Simulation summary

Compound & Space group & System & Method & Remark & Result \\
\hline
bare TiN(100) & - & C atom (in C3H7O; bonded to 3 H and C; one of 2 alike) of the adsorbed product of the step Ti(OiPr)4 → Ti(OiPr)3* + OiPr*, coverage 0.86 per nm² & RPBE ΔSCF on r²SCAN+rVV10 geometries & not checked against measurements; not fully relaxed in its magnetic state; the product may have lower forms; a charge-transfer final state, so the main line may lie higher & core-level C 1s binding-energy shift (relative to C bonded to 3 H and C in gaseous Ti(OiPr)4, after adding the adsorbate-free surface's work function) -1.34 eV \\
Ru(0001) surface with a 1/4 ML p(2×2) oxygen adlayer in hcp hollow sites & - & intact adsorbed SiH2(NMe2)2, adsorbed at an areal density of 0.99/nm² & r²SCAN on r²SCAN+rVV10 geometries & at best metastable, as a reacted form is lower; a bond of the surface opens & Φ_(surface+adsorbate) 4.33 eV \\
R3m InGaZnO$_4$ with 11.1% of the Zn atoms replaced by Ge (1.4×10²¹ cm⁻³) & - & layered Ga/Zn ordering, periodically repeated neutral impurities of C$_s$ symmetry, r2SCAN lattice of the pure host crystal, spin-orbit coupling not included & DFT-r2SCAN & not checked against measurements & Fermi level position above the CBM (pristine host, same electron density, compensating jellium) 1.888 eV \\
hexagonal La$_2$O$_3$ & - & hafnium atom occupying a lanthanum lattice site, total magnetic moment 1 μB for q = 0 and 0 μB for q = -1, metastable configuration at q = 0 & HISS & one charge is never the lowest (negative U); the host also self-traps holes; such values missed their lab check & PL band width W(0 K) for hole capture by the -1 state 0.45 eV \\
amorphous SiO2 with 4.1 F per nm² & - & N atom (bonded to 2 C and Mo) of intact adsorbed Mo(NtBu)2(NMe2)2, coverage 0.69 per nm² & HSE06 ΔSCF on r²SCAN+rVV10 geometries & its lab check passed, but had no case like this; one small patch, and a learned potential made the glass; the surface is metastable, as it has a lower form & N 1s core-level binding energy (CLBE, from the surface's pre-adsorption vacuum level, aligned to one measured peak) 403.99 eV \\
anatase polymorph of TiO$_2$ doped substitutionally with 1 Nd (for Ti) and interstitially with 1 H per 16 formula units & - & lowest-energy arrangement found, σ = 0, space group Pm, anatase reference axes with a ≤ b, monodomain at 0 K, constant strain & r²SCAN+rVV10 with PBEsol's Born charges and ε∞ & this method missed its lab check & ⟨ε$_s$⟩ 40.8; static k-value in the a direction 45.0; b-axis static dielectric constant 51.6; static dielectric constant along c 25.7 \\
amorphous In-Ga oxide (In:Ga = 1:2) & - & Ga atom (bonded to 4 O; 2.81 Å from the defect) at an O vacancy (charge +2; the missing O was bonded to 2 In and 1 Ga; nearest metals In at 2.2 Å, In at 2.3 Å, Ga at 2.8 Å, Ga at 3.3 Å and Ga at 3.5 Å) & HSE06 on r²SCAN geometries & such values missed their lab check; a learned potential made the glass; includes a lasting rearrangement of the glass & ⁷¹Ga C_Q 30.8 MHz \\
Ti_Ni substitutional defect in amorphous Ni$_{50}$Ta$_{50}$ & - & averaged over sites & DFT-r2SCAN & not checked against measurements; a learned potential made the glass; some hops end in hardly any well; only 1 site gave a value; sites were chosen for an easy hop of the host's atom & E$_m$ into a neighbouring V_Ni 2.76 eV \\
clean AlN(11$\bar{2}$0) slab & - & neutral Sn atom on Al's site, 1.07 nm² surface cell & r²SCAN+rVV10 & the reference has a trapped carrier, so it depends on that one's depth & change in the cell's outward dipole (with Sn in the top atomic layer, from the slab with Sn in the fifth atomic layer) 0.83 e Å; change in the cell's outward dipole (with Sn in the second atomic layer, from the slab with Sn in the fifth atomic layer) 0.56 e Å; change in the cell's outward dipole (with Sn in the third atomic layer, from the slab with Sn in the fifth atomic layer) 0.38 e Å; change in the cell's outward dipole (with Sn in the fourth atomic layer, from the slab with Sn in the fifth atomic layer) 0.18 e Å \\
amorphous 4:1:1 indium-gallium-zinc oxide & - & O atom (of those within 4 Å) whose 1s level changes most at an O vacancy (charge 0) & r²SCAN with half a core hole & such values missed their lab check; a learned potential made the glass; some sites may ionize in a larger cell; some sites aren't minima in HSE06; some sites include a lasting rearrangement of the glass & per-atom defect-induced shift of the O K-edge onset, averaged over the 3 O sites coordinated by 3 In -0.24 eV; chemical shift of the O K-edge NEXAFS onset from the same atom's defect-free value, mean across the 3 sites with 3 In and 1 Zn in the first coordination shell -0.88 eV; per-atom defect-induced shift of the O K-edge onset, averaged over the 6 O sites coordinated by 4 In -0.51 eV; change in centroid energy of an atom's O K-edge absorption on introducing the defect, average of 25 sites -0.21 eV; first-moment (centroid) shift ΔE of the O K-edge absorption versus the same atom in the defect-free host, lowest of 25 sites -0.47 eV; O K-edge XANES centroid shift vs. the same atom without the defect (max of 25 sites) 0.14 eV \\
ordered Hf$_{0.5}$Zr$_{0.5}$O$_2$ & Pc & pair made of a tantalum atom occupying a hafnium lattice site and a strontium atom occupying a hafnium lattice site, polar orthorhombic phase, Hf and Zr in alternate (001) planes, charge 0, spin 1/2, about C1 symmetry, nucleus: Zr with 7 O at 2.03 to 2.29 Å, 4.01 Å from the atom with the most spin & DD-PBE0 on HSE06 geometries & this charge is never the stable one; the isotropic part lacks core polarization & anisotropic component (A∥ − A$_{iso}$)/2 of the ⁹¹Zr hyperfine tensor -5.27 MHz \\
carbon substituting for oxygen near the interface of amorphous Al$_2$O$_3$ on amorphous In$_3$GaZn$_2$O$_8$ & - & 2.3 Å from interface 1 on the amorphous In$_3$GaZn$_2$O$_8$ side & TASK & one site in one model; shallow levels aren't counted; a nearby site is lower; a lower state of another sort isn't counted; includes a wider rearrangement of the stack & stable charge state q at E$_F$ = E$_V$ (amorphous In$_3$GaZn$_2$O$_8$) 6 e; thermodynamically stable charge state for E$_F$ at the a-In$_3$GaZn$_2$O$_8$ CBM 4 e \\
S diffusion along the coincident-site Cu(111)/TaN(0001) heterointerface (Ta-terminated, WC-type TaN) & - & 4:3 supercell match, relative rotation 30°, with the strain (-0.6% and -0.6%) applied to TaN & DFT-PBEsol & the same calculation in r2SCAN missed its lab check; an idealized interface & segregation energy, E$_{seg}$, with respect to the most stable bulk site in Cu (negative for attraction) -0.90 eV \\
H$_2$O$_2$(ads) → OOH(ads) + H(ads) on Rh(111) at a PF$_3$ precoverage of 3.0 nm⁻² & - & 1.01 nm² surface supercell & RPBE//rev-vdW-DF2 & not checked against measurements; an adsorbed state may be short-lived & reaction energy for separately adsorbed reactants and products -0.03 eV \\
gas-phase EI fragmentation TaF$_4$(NiPr$_2$) + e⁻ → [NiPr$_2$]⁺ (rearrangement ion) + TaF$_4$ + 2e⁻ & - & - & PBE0-D3(BJ)//ωB97X-D3(BJ) & not checked against measurements & reaction threshold energy from thermochemistry at 0 K 8.34 eV \\
Sb_Nb substitutional defect in amorphous Ni$_{60}$Nb$_{40}$ & - & averaged over sites & DFT-r2SCAN & not checked against measurements; a learned potential made the glass; only 2 sites gave a value & formation energy of the substitutional atom, bulk Sb and Nb references -0.02 eV \\
rhombohedral BaTiO3 & R3m & interstitial Ni & DD-RSH-CAM & a lower state may be missing; this method missed its lab check on levels & zero-phonon line for hole capture in charge state +1 3.33 eV; relaxation energy for hole capture in charge state +1 1.63 eV; ⟨ħω⟩ (h⁺ capture, initial q = +1) 64 meV; lower limit on the Huang–Rhys factor for hole capture by a center of charge +1 25.3; classical hole capture barrier (q = +1) 0.44 eV; E$_{em}$ (radiative h⁺ capture, initial charge +1) 1.69 eV \\
aniline on the bare IrO$_2$(110) surface & - & molecularly adsorbed at 0.83 per nm² & r²SCAN+rVV10 & this method missed its lab check; the thin slab distorts & adsorbate binding energy E$_b$ (more negative = stronger binding) -3.60 eV \\
amorphous-phase ZnSnO$_3$ & - & reaction Sn-O + H2 → Sn-H + H-O of one molecule with one Sn-O bond, for the bond with the lowest-energy transition state found & rev-vdW-DF2 on r²SCAN+rVV10 geometries & barely checked against measurements; a learned potential made the glass; probably about 0.2 eV too low, to judge by coupled cluster on molecules; the search is unsure in glasses with a metal; reducing the cations instead may be far more favourable; the molecule may have easier ways to react; the attacked bond doesn't fully break; a higher saddle may lie on the way & activation energy E$_a$ from the lowest-energy pre-reaction state at the bond 0.33 eV \\
monoclinic ZrO$_2$ & - & interstitial nitrogen, N↑ − N↓ equivalent to 0 μB at q = -1 and 1 μB at q = -2 & DFT-HSE06 & a lower electronic state was found; one charge is never the lowest (negative U); such energies were too low in their lab check & Franck-Condon photoionization energy for electron release from charge -2 4.00 eV \\
initially bare NbN(100), after replacing 7.7 N per nm² by 3 F each & - & removal of one surface atom as NF3(g), 0.78 nm² cell & RPBE//r²SCAN+rVV10 & not checked against measurements; a rebuilt layer, which a real surface needn't reach; an upper bound; r2SCAN+rVV10's magnetism here may be an artefact; the slab may be too thin & E$_{removal}$ (easiest site found, any ligands from the surface) 11.90 eV \\
CH$_2$OH* on Ir(211) at an EtCp precoverage of 1.6 nm⁻² & - & 1.82 nm² surface supercell & rev-vdW-DF2 & - & minimum adsorbate–surface C–Ir distance 2.06 Å; minimum adsorbate–surface O–Ir distance 2.26 Å; r(C–H) within the adsorbate 1.10 Å; r(C–O) within the adsorbate 1.50 Å; r(O–H) within the adsorbate 0.98 Å \\
reaction MoCp2Cl2(g) + 5/4 HCOOH(g) → Mo(s) + 7/4 CpH(g) + 5/2 CO(g) + 2 HCl(g) & - & - & CCSD(T) with measured sublimation enthalpies & - & enthalpy of reaction at 298 K 2.42 eV \\
gas-phase reaction ZrI4 + NH3 → ZrI3(NH2) + HI & - & - & ωB97M-V//PBE0-D3(BJ) & not checked against measurements & Δ$_r$G (500 K, 1 bar) 40 kJ mol⁻¹; Δ$_r$G (700 K, 1 bar) 31 kJ mol⁻¹ \\
ZrO$_2$:(Sr,Mo) in the polar Pca2₁ phase, on 6.25% and 6.25% of cation sites respectively & - & no applied stress, one quasirandom Zr$_{28}$Sr$_2$Mo$_2$O$_{64}$ supercell, single-domain homogeneous reversal by way of the T phase (P4_2/nmc) & DFT-r2SCAN & not checked against measurements & energy of the switched state referenced to the as-built state, dopants staying on the same sites -12.4 meV per formula unit; ferroelectric polarization P$_s$ along c, half of the total reversal 2P_s 38.7 μC cm⁻² \\
pristine (001) facet of anatase TiO$_2$ & - & etch step *TiCl + HCl(g) → *TiCl-Cl + H (on 1 O) (HCl splitting its H-Cl bond; once the site has reacted with 1 HCl), surface unit cell of 1.28 nm² & rev-vdW-DF2//r²SCAN+rVV10 & not checked against measurements; other bonds change too; the product isn't quite the equation's; the surface is metastable, as it has a lower form & reaction energy ΔE$_r$ from the isolated reactants to the product -0.56 eV \\
reactant-side complex (gas-phase protolysis, Hf(NH$_2$)F$_3$ + NH$_3$ → Hf(NH$_2$)$_2$F$_2$ + HF) & - & spin-zero state & r²SCAN-D4//ωB97X-D3(BJ) & not checked against measurements & 298 K enthalpy referenced to the isolated reactants -88.6 kJ mol⁻¹ \\
the transition state for diffusion of N into the Al/Ni-terminated NiAl(110) surface & - & the most weakly bound atom of an adsorbed layer of 5.7 N atoms/nm² (4 per cell), with the others left on the surface, between its most stable site on the surface and that up to 2.15 Å deep & rev-vdW-DF2 & - & height of N relative to the top atomic plane of the clean surface -1.00 Å; minimum N–Ni interatomic distance 1.86 Å; minimum N–Al interatomic distance 1.89 Å; nearest-neighbor N–N distance between this atom and the rest of the layer 2.95 Å; net charge on nitrogen (Bader partitioning) -1.79 e \\
BBr$_3$ + SiF$_2$ → BBr$_2$SiBrF$_2$ (insertion, gas phase) & - & - & transition-state theory with Eckart tunneling on PW6B95-D3(BJ)//ωB97X-D3(BJ) & the same calculation in ωB97M-V missed its lab check on rates; may be far slower at low pressure & common logarithm of the high-pressure limiting rate coefficient in cm³ molecule⁻¹ s⁻¹ at 100 °C -14.8; common logarithm of the high-pressure limiting rate coefficient in cm³ molecule⁻¹ s⁻¹ at 200 °C -14.7; common logarithm of the high-pressure limiting rate coefficient in cm³ molecule⁻¹ s⁻¹ at 300 °C -14.5; common logarithm of the high-pressure limiting rate coefficient in cm³ molecule⁻¹ s⁻¹ at 400 °C -14.4 \\
an O vacancy in amorphous In2O3 (in cells of 150 atoms) & - & mean over 7 sites with 3 In around the O site & DFT-HSE06 & a learned potential made the glass; not checked against measurements; the RPA puts such levels lower in energy; leaves out sites that trap nothing; some of its traps are shallow in r2SCAN, and may ionise in a larger cell & (+2/0) defect level below the bottom of the conduction band -0.84 eV; E$_c$ − E$_t$(+2/0), both charges kept at one site -0.72 eV \\
hydroxylated monoclinic HfO2(-111), with 2.3 terminal OH and 2.3 bridging OH per nm² & - & Cl atom (in Cl4Ta; bonded to Ta; one of 2 alike) of the adsorbed product of the step O-H* + TaCl5 → O-TaCl4* + HCl, coverage 0.76 per nm² & r²SCAN ΔSCF on r²SCAN+rVV10 geometries & not checked against measurements; the product may have lower forms & Cl 2p3/2 binding energy shift with respect to the mean Cl bonded to Ta in the free TaCl$_5$ molecule (5 atoms) -2.34 eV; ΔE$_{IS}$(Cl 2p3/2) relative to Cl bonded to Ta in gaseous TaCl$_5$, averaged over 5 such Cl atoms -1.41 eV; final-state effect on the Cl 2p3/2 BE shift, referenced to Cl bonded to Ta in the gas-phase TaCl$_5$ molecule (average of 5 such atoms) -0.93 eV \\
hydrogen interstitial defect in a-In-Zn-O, In/Zn = 2/1 & - & Fermi energy at E$_C$, chemical potential set by ½H$_2$ & DFT-r2SCAN & a learned potential made the glass; the activation energy is too high, to judge by measurements & inter-sample standard deviation of the lowest formation energy plus the long-range migration barrier, charge state +1 0.07 eV \\